At the HSE06 level, a neutral Sn vacancy in SnGeO4 [Cmmm] (24-atom cell) (remark: doubtful) shows a calculated widest gap near the Fermi level of 1.422 eV.